transition-state theory on r2SCAN+rVV10 run on bare W(110), reaction Mo(NtBu)2(NMe2)2 → Mo(NtBu)2(NMe2)* + NMe2* (Mo(NtBu)2(NMe2)2 = bis(tert-butylimido)bis(dimethylamido)molybdenum) at a full inhibitor layer of 3-hexyne (bound by hexyne → C6H9* + ½ H2; 3.4 per nm²), less one molecule per cell,, 1.48 nm² cell, gas at 10 Pa (remark: not checked against measurements; a higher saddle may lie on the way; a product has no bond to the surface, and might desorb; other bonds change too; the inhibitors move aside, over an unknown barrier; with estimated vibrations) finished: log10 of the reverse rate constant in s⁻¹ at 250 °C = -18.3
transition-state theory on r2SCAN+rVV10 run on pristine (100) surface of TiN, reaction HfCl4 → HfCl3* + Cl* at a full inhibitor layer of trimethoxy(propyl)silane (bound by Si(nPr)(OMe)3 → SiC5H13O2* + CH3O*; 1.7 per nm²), 1.78 nm² slab cell, gas phase at 10 Pa (remark: not checked against measurements; from a constrained structure, not a true saddle; with estimated vibrations) finished: log10 of the reverse rate constant in s⁻¹ at 250 °C = 2.9, decadic logarithm of the reaction probability per incident molecule at 250 °C = 0.0